crystal & space group & method & reflectance (450 nm) [%] & reflectance (550 nm) [%] & reflectance (633 nm) [%] & reflectance (650 nm) [%] \\
\hline
CrPt6Sn & P4/mmm & DFT (r2SCAN) & 63 & 58 & 61 & 62 \\
Cu5Au2Zn4 & C2/m & DFT (r2SCAN) & 52 & 70 & 87 & 88 \\